Computed values

Ta4PtC3 (space group P63/mmc) / GGA-PBEsol / magnetic moment: 0.0 μB per atom
ZnThO3 (space group Pnma) / r2SCAN meta-GGA / magnetic moment: 0.0 μB per atom
Ca2Pd2O5 (space group P21/c) / r2SCAN meta-GGA / magnetic moment: 0.0 μB per atom
CuPt3CrS5 (space group C2/m) / r2SCAN+rVV10 / magnetic moment: 0.0 μB per atom
Ag2Bi4Se7 (space group R-3m) / r2SCAN+D4 / magnetic moment: 0.0 μB per atom
GaCrMoTe4 (space group R3m) / r2SCAN+rVV10 (remark: the magnetic order is undecided) / magnetic moment: 0.4 μB per atom
PdNbO4 (space group P2/c) / r2SCAN meta-GGA (remark: the magnetic order is undecided) / magnetic moment: 0.0 μB per atom
Cr2MnGe (space group P4/nmm) / r2SCAN meta-GGA / magnetic moment: 0.4 μB per atom